First-principles data

Compound; Symmetry; Theory; Result
rhombohedral CaCdF₄; No. 166; hybrid DFT (HSE06); calculated bandgap 6.6 eV
trigonal GeSbI₂; No. 164; r2SCAN+rVV10; "density 5.24 g cm⁻³; energy above the convex hull of competing phases 38 meV per atom; atomisation energy per atom 2.65 eV per atom"
tetragonal GaVO₄; No. 109; r2SCAN+rVV10; formation energy from the elements -2.3 eV per atom
monoclinic Sr₃PtCd₅; No. 5; DFT (r2SCAN); "density 6.86 g cm⁻³; atomisation energy per atom 2.28 eV per atom; electronic DOS g(E_F) 0.59 per eV per atom"